Calculations on CH₃C(O)CHC(CH₂)O(ads) on Al-terminated CuAl₂(001), θ phase with r2SCAN+rVV10//rev-vdW-DF2 (remark: the same calculation in rev-vdW-DF2 missed its lab check) yield a formation energy E_f with respect to gaseous CH₄, H₂O and H₂ of 3.18 eV.
Calculations on adsorbed CH₃CH(CH₃)CH₂C(CH₃)CH₃ on Ru(101̄5) with r2SCAN+rVV10//rev-vdW-DF2 (remark: the same calculation in rev-vdW-DF2 missed its lab check) yield a formation energy ΔEf with respect to gaseous CH₄ and H₂ of 3.31 eV.